We ran HSE06 hybrid DFT on a substitutional Cr impurity at the Zr site in m-zirconia (net spin 1 μB at charge +1 and 2 μB at charge 0) (remark: the host also self-traps holes; such energies were too low in their lab check) and found that its vertical hole photoionization energy of the defect in charge state +1 is 2.21 eV.